compound	symmetry	functional	result
CrFeCo2P2	P-62m	GGA-PBE	calculated density 7.247 g/cm³; mean NN distance 2.226 Å; a 5.717 Å; c lattice constant 6.986 Å; mean distance between the cobalt site and the 12 closest atoms 2.491 Å
Mg5SSe3Te	Imm2, no. 44	r2SCAN meta-GGA	calculated density 3.201 g/cm³; mean NN distance 2.571 Å; a 4.250 Å; unit-cell edge length b 4.251 Å; c lattice constant 29.75 Å; mean distance between the magnesium site and the 4 closest atoms 2.597 Å
ordered Sn0.25Si0.75	C2/m, no. 12	GGA-PBE	calculated density 3.549 g/cm³; mean NN distance 2.442 Å; a 15.23 Å; unit-cell edge length b 3.970 Å; c lattice constant 7.085 Å; β (conventional cell) 117.6 degrees
ordered InAs0.5Sb0.5	P3m1, no. 156	GGA-PBE	calculated density 5.413 g/cm³; mean NN distance 2.725 Å; a 4.510 Å; c lattice constant 7.424 Å; mean distance between the indium site and the 4 closest atoms 2.771 Å